{"formula": "PbGeSi14", "sg": "P-42m", "xc": "AM05", "formation energy per atom [eV atom⁻¹]": 0.09}
{"formula": "MnFe2Pd2Ni7", "sg": "Pmm2", "xc": "SevenNet-l3i5 (machine-learned potential)", "formation energy per atom [eV atom⁻¹]": -0.06}
{"formula": "CaMgCuS3", "sg": "P-62m", "xc": "PET-MAD-S 1.6 (machine-learned potential)", "formation energy per atom [eV atom⁻¹]": -1.24}
{"formula": "HfNbRu2Mo4", "sg": "P4/mmm", "xc": "DFT-r2SCAN", "formation energy per atom [eV atom⁻¹]": 0.08}
{"formula": "Ni9Tl5B4", "sg": "P6/mmm", "xc": "DFT-PBE", "formation energy per atom [eV atom⁻¹]": 0.00}
{"formula": "Sb4Ga3P5As2", "sg": "R3m", "xc": "PW91", "formation energy per atom [eV atom⁻¹]": 0.03}
{"formula": "CoPd3Si4", "sg": "P4mm", "xc": "DFT-PBEsol", "remark": "doubtful: it includes the strain energy of another functional's geometry", "formation energy per atom [eV atom⁻¹]": -0.54}
{"formula": "HfV4Si3", "sg": "I4/mcm", "xc": "PET-OMAD-S (machine-learned potential)", "formation energy per atom [eV atom⁻¹]": -0.49}
{"formula": "vanadyl molybdate", "sg": "I4mm", "xc": "DFT-r2SCAN", "formation energy per atom [eV atom⁻¹]": -2.17}
{"formula": "LaBiAl2O6", "sg": "I-42m", "xc": "DFT (LDA)", "remark": "doubtful: it includes the strain energy of another functional's geometry", "formation energy per atom [eV atom⁻¹]": -2.96}
{"formula": "Na2SnCAsO7", "sg": "P21/m", "xc": "DFT (LDA)", "remark": "doubtful: it includes the strain energy of another functional's geometry", "formation energy per atom [eV atom⁻¹]": -1.76}
{"formula": "ScB2As3", "sg": "P-3m1", "xc": "DFT (LDA)", "formation energy per atom [eV atom⁻¹]": 0.08}
{"formula": "InVNAs", "sg": "P3m1", "xc": "DFT-r2SCAN", "formation energy per atom [eV atom⁻¹]": -0.30}
{"formula": "ScCuSTe", "sg": "Pmm2", "xc": "DFT-PBEsol", "formation energy per atom [eV atom⁻¹]": -0.97}
{"formula": "BaLa2HfO6", "sg": "P21/c", "xc": "DFT (LDA)", "formation energy per atom [eV atom⁻¹]": -3.68}
{"formula": "PZT 50/50", "sg": "P4/mmm", "xc": "DFT-r2SCAN", "remark": "doubtful: it includes the strain energy of another functional's geometry", "formation energy per atom [eV atom⁻¹]": -2.62}
{"formula": "MgCoGe2N4", "sg": "Cm", "xc": "DFT (LDA)", "remark": "doubtful: it includes the strain energy of another functional's geometry", "formation energy per atom [eV atom⁻¹]": -0.16}
{"formula": "WMoO6", "sg": "Cmm2", "case": "started as Cmm2 (form 2)", "xc": "SCAN", "remark": "doubtful: a label or description may not fit the structure that was computed", "formation energy per atom [eV atom⁻¹]": -2.19}
{"formula": "HfTi3Si2Ge2", "sg": "Pmm2", "xc": "PET-OMAD-S (machine-learned potential)", "formation energy per atom [eV atom⁻¹]": -0.54}
{"formula": "BST50", "sg": "P4/mmm", "xc": "MACE-MPA-0 (machine-learned potential)", "formation energy per atom [eV atom⁻¹]": -3.25}
{"formula": "Ni2ZrTiO6", "sg": "R3", "xc": "DFT (LDA)", "remark": "doubtful: it includes the strain energy of another functional's geometry", "formation energy per atom [eV atom⁻¹]": -2.37}
{"formula": "GeBi3GaSe7", "sg": "P3m1", "xc": "rVV10", "formation energy per atom [eV atom⁻¹]": -0.34}
{"formula": "MnFeNi2", "sg": "P4/mmm", "xc": "SCAN", "remark": "doubtful: it includes the strain energy of another functional's geometry", "formation energy per atom [eV atom⁻¹]": -0.14}
{"formula": "technetium mononitride", "sg": "Fm-3m", "xc": "DFT-PBE", "formation energy per atom [eV atom⁻¹]": 0.50}
{"formula": "silver(II) fluoride", "sg": "P42/mnm", "expt.": "AgF2 (distorted rutile type): formation enthalpy = -365 kJ/mol, or -1.26 eV/atom", "xc": "DFT (LDA)", "remark": "doubtful: it includes the strain energy of another functional's geometry", "formation energy per atom [eV atom⁻¹]": -1.19}
{"formula": "Co5PdNi4", "sg": "P3m1", "xc": "DFT (LDA)", "remark": "doubtful: it includes the strain energy of another functional's geometry", "formation energy per atom [eV atom⁻¹]": 0.06}
{"formula": "NiRu", "sg": "R-3m", "xc": "DFT-r2SCAN", "formation energy per atom [eV atom⁻¹]": 0.20}
{"formula": "lanthanum lutetium oxide", "sg": "P21/m", "xc": "DFT-PBEsol", "formation energy per atom [eV atom⁻¹]": -3.62}
{"formula": "ZrTi3Si2Ge2", "sg": "Pmm2", "xc": "DFT-PBE", "remark": "doubtful: it includes the strain energy of another functional's geometry", "formation energy per atom [eV atom⁻¹]": -0.48}
{"formula": "HfSnS4", "sg": "Pc", "xc": "SevenNet-l3i5 (machine-learned potential)", "formation energy per atom [eV atom⁻¹]": -0.80}
{"formula": "Cu2BiSbS4", "sg": "P21/m", "xc": "SevenNet-0+D3(BJ) (machine-learned potential)", "formation energy per atom [eV atom⁻¹]": -0.35}
{"formula": "LiNbN2", "sg": "R-3m", "xc": "PET-OMat-S (machine-learned potential)", "formation energy per atom [eV atom⁻¹]": -0.91}